* amorphous InGaZnO4 (cooled at 270 K/ps), O atom (bonded to 2 In and 2 Zn; 3.83 Å from the defect) at interstitial H (charge -1; as a hydroxyl; nearest metals Zn at 2.4 Å, Zn at 2.4 Å, In at 2.5 Å, Ga at 2.6 Å and In at 2.6 Å): LAK on r2SCAN geometries (remark: such values missed their lab check; a learned potential made the glass; metals trap two of the electrons, and in HSE06 such forms are almost never as stable as charge +1) electric quadrupole coupling constant C_Q of the O-17 nucleus 2.65 MHz